Within GGA-PBEsol, a Cr_V center in VFeN2 (P-4m2, tetragonal) (1 in 8) is found to have a DOS within ~0.4 eV of E_F of 0.813 states/eV per atom, a DOS spin polarization near E_F of -2.08 % and a maximum spin magnetic moment on a single atom of 1.057 μ_B.